{"formula": "KMg2Cd2As3", "sg": "R-3m", "xc": "r²SCAN0", "theoretical minimum direct band gap [eV]": 1.722}